Within DFT (r2SCAN), NiPt5Ag2 (space group I4/mmm) is found to have a shortest Ni–Pt bond length of 2.70 Å, a nearest-neighbour spacing d(Pt–Pt) of 2.70 Å and a nearest-neighbour spacing d(Ag–Ag) of 2.76 Å.
FeGeOTe (space group P4/nmm) was studied in DFT (r2SCAN), where its shortest Fe–O bond length equals 2.05 Å and its shortest Ge–Te bond length equals 2.82 Å.
Zr6BiSb (space group Pm-3) was studied in DFT (r2SCAN), where its nearest-neighbour spacing d(Zr–Zr) equals 2.80 Å, its shortest Zr–Sb bond length equals 3.15 Å and its shortest Zr–Bi bond length equals 3.16 Å.
YAuZn (space group Pnma) was studied in DFT (r2SCAN), where its shortest Au–Zn bond length equals 2.62 Å and its shortest Y–Au bond length equals 3.01 Å.
Y3FeIn3Ge2 (space group P-62m) was studied in DFT (r2SCAN), where its shortest Fe–In bond length equals 2.75 Å, its shortest In–Ge bond length equals 2.85 Å and its shortest Y–Fe bond length equals 2.98 Å.
Within r²SCAN+rVV10, Pb6SeS5 (space group C2/m) is found to have a shortest Pb–S bond length of 2.93 Å and a shortest Pb–Se bond length of 3.03 Å.
Within DFT (r2SCAN), Zr3Ta2Ga3 (space group P63/mcm) is found to have a nearest-neighbour spacing d(Ta–Ta) of 2.74 Å and a shortest Zr–Ga bond length of 2.76 Å.
LaPt2Ge (space group Cmcm) was studied in DFT (r2SCAN), where its shortest Pt–Ge bond length equals 2.46 Å and its shortest La–Pt bond length equals 3.15 Å.